Relaxed structures from a DFT study of SiH3SiHSiH3 adsorbed on Si-terminated tetragonal MoSi2(112) precovered with 9.7 CO per nm²

They can include metastable forms and reference structures, such as a clean host or a free molecule. Learned potentials proposed many of the starting structures, and made any amorphous part.

A slab (C12H7Mo24O12Si63), relaxed in rev-vdW-DF2 with the first 48 atoms held:
118
Lattice="12.8556 0 0 -3.222 9.6417 0 0 0 27.5" pbc="T T F"
Si 3.178 3.18 6
Si 9.606 3.18 6
Si -0.039 6.394 6
Si 6.389 6.394 6
Si 3.172 9.608 6
Si 9.6 9.608 6
Si 5.609 2.397 6.673
Si 12.036 2.397 6.673
Si 2.392 5.611 6.673
Si 8.82 5.611 6.673
Si -0.825 8.825 6.673
Si 5.603 8.825 6.673
Mo 1.581 1.583 7.321
Mo 8.009 1.583 7.321
Mo 4.793 4.797 7.321
Mo 11.22 4.797 7.321
Mo 1.576 8.011 7.321
Mo 8.004 8.011 7.321
Si 3.982 0.769 7.968
Si 10.41 0.769 7.968
Si 0.765 3.983 7.968
Si 7.193 3.983 7.968
Si 3.977 7.197 7.968
Si 10.404 7.197 7.968
Si 3.196 3.199 8.641
Si 9.624 3.199 8.641
Si -0.02 6.413 8.641
Si 6.407 6.413 8.641
Si 3.191 9.627 8.641
Si 9.619 9.627 8.641
Mo 5.597 2.385 9.289
Mo 12.024 2.385 9.289
Mo 2.38 5.599 9.289
Mo 8.808 5.599 9.289
Mo -0.836 8.813 9.289
Mo 5.591 8.813 9.289
Si 1.57 1.571 9.937
Si 7.997 1.571 9.937
Si 4.781 4.785 9.937
Si 11.209 4.785 9.937
Si 1.564 7.999 9.937
Si 7.992 7.999 9.937
Si 4 0.787 10.609
Si 10.428 0.787 10.609
Si 0.784 4.001 10.609
Si 7.212 4.001 10.609
Si 3.995 7.215 10.609
Si 10.423 7.215 10.609
Mo 3.164 3.177 11.196
Mo 9.66 3.183 11.321
Mo -0.046 6.417 11.325
Mo 6.368 6.398 11.326
Mo 3.176 9.619 11.309
Mo 9.623 9.608 11.317
Si 2.363 5.614 11.843
Si -0.847 8.884 11.832
Si -0.782 2.374 11.926
Si 5.62 2.359 11.901
Si 8.818 5.554 11.875
Si 5.574 8.848 11.939
Si 4.813 4.718 12.482
Si 1.574 8.022 12.548
Si 7.962 7.979 12.635
Si 1.687 1.702 12.682
Si 11.227 4.809 12.725
Si 7.999 1.552 12.874
Mo 7.204 4.034 13.159
Mo 10.496 0.713 13.263
Mo 3.974 0.798 13.254
Mo 0.853 4.069 13.291
Mo 3.96 7.333 13.311
Mo -2.427 7.284 13.364
Si 9.632 9.637 13.793
Si 9.801 3.056 13.888
Si -0.049 6.269 13.911
Si 2.953 9.636 13.89
Si 6.184 6.156 14.15
Si 3.179 5.014 14.166
Si 8.539 5.876 14.326
Si 5.059 3.211 14.38
Si -0.329 8.518 14.371
Si -0.79 2.767 14.591
Si 5.659 8.76 14.674
C 7.323 1.005 14.93
C 8.534 3.742 15.036
C 3.185 7.368 15.15
C 3.756 1.345 15.171
C 1.342 3.922 15.236
C 10.646 0.471 15.263
C 0.323 1.275 15.298
C 10.038 7.512 15.323
Si 7.107 2.724 15.622
O 8.126 0.195 15.739
O 8.868 4.978 15.716
C 4.255 4.472 15.767
C 6.361 7.327 15.771
O 2.742 7.42 16.23
C -0.261 8.329 16.249
O 0.891 1.033 16.323
O 3.626 1.495 16.328
O 10.839 0.419 16.418
C 11.586 3.54 16.42
O 1.491 3.873 16.396
O 9.782 7.626 16.456
O 6.596 7.159 16.931
O 4.199 4.495 16.954
O 10.964 3.472 17.376
O -0.176 8.151 17.374
Si 7.047 2.785 17.995
H 5.466 0.019 18.068
H 8.403 2.141 18.133
H 8.303 5.647 18.683
Si 5.54 1.241 18.92
H 4.184 1.827 19.108
H 5.879 5.554 19.137
Si 7.168 4.815 19.166
H 6.107 0.865 20.25
H 7.446 4.373 20.568

A slab (C12H7Mo24O12Si63), relaxed in rev-vdW-DF2 with the first 48 atoms held:
118
Lattice="12.8556 0 0 -3.222 9.6417 0 0 0 27.5" pbc="T T F"
Si 3.178 3.18 6
Si 9.606 3.18 6
Si -0.039 6.394 6
Si 6.389 6.394 6
Si 3.172 9.608 6
Si 9.6 9.608 6
Si 5.609 2.397 6.673
Si 12.036 2.397 6.673
Si 2.392 5.611 6.673
Si 8.82 5.611 6.673
Si -0.825 8.825 6.673
Si 5.603 8.825 6.673
Mo 1.581 1.583 7.321
Mo 8.009 1.583 7.321
Mo 4.793 4.797 7.321
Mo 11.22 4.797 7.321
Mo 1.576 8.011 7.321
Mo 8.004 8.011 7.321
Si 3.982 0.769 7.968
Si 10.41 0.769 7.968
Si 0.765 3.983 7.968
Si 7.193 3.983 7.968
Si 3.977 7.197 7.968
Si 10.404 7.197 7.968
Si 3.196 3.199 8.641
Si 9.624 3.199 8.641
Si -0.02 6.413 8.641
Si 6.407 6.413 8.641
Si 3.191 9.627 8.641
Si 9.619 9.627 8.641
Mo 5.597 2.385 9.289
Mo 12.024 2.385 9.289
Mo 2.38 5.599 9.289
Mo 8.808 5.599 9.289
Mo -0.836 8.813 9.289
Mo 5.591 8.813 9.289
Si 1.57 1.571 9.937
Si 7.997 1.571 9.937
Si 4.781 4.785 9.937
Si 11.209 4.785 9.937
Si 1.564 7.999 9.937
Si 7.992 7.999 9.937
Si 4 0.787 10.609
Si 10.428 0.787 10.609
Si 0.784 4.001 10.609
Si 7.212 4.001 10.609
Si 3.995 7.215 10.609
Si 10.423 7.215 10.609
Mo 3.158 3.178 11.21
Mo 9.649 3.176 11.286
Mo -0.04 6.415 11.317
Mo 6.371 6.402 11.299
Mo 3.184 9.617 11.314
Mo 9.626 9.614 11.332
Si 2.358 5.61 11.836
Si -0.851 8.878 11.835
Si -0.794 2.387 11.884
Si 5.622 2.362 11.902
Si 8.82 5.544 11.895
Si 5.583 8.849 11.966
Si 4.817 4.742 12.472
Si 1.58 8.047 12.531
Si 7.971 8.014 12.592
Si 1.672 1.685 12.685
Si 11.218 4.755 12.75
Si 8.023 1.559 12.886
Mo 7.177 4.038 13.168
Mo 3.976 0.795 13.251
Mo 10.541 0.767 13.298
Mo 0.814 4.063 13.316
Mo -2.396 7.201 13.332
Mo 3.975 7.309 13.317
Si 0.098 6.353 13.829
Si 9.657 9.495 13.844
Si 9.748 3.142 13.872
Si 2.96 9.628 13.884
Si 3.145 4.949 14.14
Si 8.393 6.004 14.333
Si 6.04 6.083 14.331
Si 5.048 3.197 14.365
Si -0.397 8.566 14.381
Si -0.752 2.568 14.528
Si 5.691 8.693 14.706
C 7.358 0.996 14.904
C 8.465 3.805 15.036
C 3.158 7.353 15.138
C 3.815 1.361 15.167
C -2.106 6.555 15.195
C 10.696 0.352 15.274
C 0.42 1.168 15.268
C 1.172 4.023 15.3
Si 7.094 2.7 15.614
O 8.152 0.177 15.717
O 8.674 5.042 15.721
C 4.2 4.428 15.758
C 6.376 7.271 15.887
C 11.427 3.196 16.223
O 2.698 7.394 16.212
O 1.012 0.971 16.297
O 3.708 1.517 16.327
O -1.85 6.217 16.284
C -0.371 8.522 16.293
O 10.93 0.249 16.421
O 1.291 4.05 16.462
O 4.085 4.391 16.943
O 6.802 7.234 17.004
O 10.979 3.334 17.263
O -0.225 8.44 17.42
Si 7.034 2.751 17.988
H 2.333 9.57 18.027
H 8.415 2.164 18.132
H 8.264 5.578 18.816
Si 5.597 1.136 18.901
H 5.801 5.543 19.005
H 4.224 1.667 19.122
Si 7.063 4.776 19.172
H 6.199 0.755 20.215
H 7.176 4.33 20.597

A slab (C12Mo24O12Si60), relaxed in rev-vdW-DF2 with the first 48 atoms held:
108
Lattice="12.8556 0 0 -3.222 9.6417 0 0 0 27.5" pbc="T T F"
Si 3.178 3.18 6
Si 9.606 3.18 6
Si -0.039 6.394 6
Si 6.389 6.394 6
Si 3.172 9.608 6
Si 9.6 9.608 6
Si 5.609 2.397 6.673
Si 12.036 2.397 6.673
Si 2.392 5.611 6.673
Si 8.82 5.611 6.673
Si -0.825 8.825 6.673
Si 5.603 8.825 6.673
Mo 1.581 1.583 7.321
Mo 8.009 1.583 7.321
Mo 4.793 4.797 7.321
Mo 11.22 4.797 7.321
Mo 1.576 8.011 7.321
Mo 8.004 8.011 7.321
Si 3.982 0.769 7.968
Si 10.41 0.769 7.968
Si 0.765 3.983 7.968
Si 7.193 3.983 7.968
Si 3.977 7.197 7.968
Si 10.404 7.197 7.968
Si 3.196 3.199 8.641
Si 9.624 3.199 8.641
Si -0.02 6.413 8.641
Si 6.407 6.413 8.641
Si 3.191 9.627 8.641
Si 9.619 9.627 8.641
Mo 5.597 2.385 9.289
Mo 12.024 2.385 9.289
Mo 2.38 5.599 9.289
Mo 8.808 5.599 9.289
Mo -0.836 8.813 9.289
Mo 5.591 8.813 9.289
Si 1.57 1.571 9.937
Si 7.997 1.571 9.937
Si 4.781 4.785 9.937
Si 11.209 4.785 9.937
Si 1.564 7.999 9.937
Si 7.992 7.999 9.937
Si 4 0.787 10.609
Si 10.428 0.787 10.609
Si 0.784 4.001 10.609
Si 7.212 4.001 10.609
Si 3.995 7.215 10.609
Si 10.423 7.215 10.609
Mo 3.166 3.2 11.22
Mo 9.666 3.176 11.328
Mo -0.049 6.405 11.325
Mo 3.19 9.609 11.292
Mo 9.614 9.605 11.311
Mo 6.358 6.408 11.35
Si 2.366 5.619 11.832
Si -0.849 8.874 11.822
Si -0.782 2.372 11.925
Si 8.835 5.557 11.855
Si 5.568 8.861 11.92
Si 5.588 2.355 11.988
Si 4.817 4.665 12.546
Si 1.566 8.013 12.522
Si 7.992 8.001 12.588
Si 1.683 1.699 12.674
Si 11.236 4.813 12.734
Si 7.98 1.572 12.873
Mo 3.94 0.718 13.157
Mo 7.25 4.077 13.154
Mo 10.488 0.707 13.273
Mo 0.85 4.07 13.3
Mo 3.951 7.362 13.323
Mo -2.427 7.29 13.364
Si 9.628 9.637 13.785
Si 6.125 0.032 13.859
Si 9.8 3.054 13.903
Si -0.031 6.288 13.912
Si 6.307 6.322 13.985
Si 3.076 5.082 14.169
Si 8.653 5.843 14.325
Si -0.33 8.535 14.385
Si -0.79 2.769 14.604
Si 5.624 8.858 14.665
C 7.26 1.06 14.88
Si 5.423 4.175 14.887
C 3.876 1.56 14.999
C 8.543 3.727 15.08
C 3.102 7.569 15.108
C 1.319 3.865 15.239
C 10.653 0.521 15.271
C 0.351 1.268 15.27
C 10.094 7.517 15.329
Si 7.072 2.764 15.612
O 8.08 0.28 15.723
O 8.895 4.974 15.74
C 6.416 7.486 15.731
C 3.975 5.029 15.905
O 3.797 1.861 16.123
O 2.608 7.703 16.162
O 0.972 1.03 16.267
C -0.255 8.55 16.28
O 10.836 0.481 16.428
C 11.588 3.524 16.446
O 1.468 3.792 16.396
O 9.872 7.625 16.47
O 6.614 7.154 16.852
O 3.799 5.144 17.076
O 10.958 3.446 17.395
O -0.077 8.625 17.403
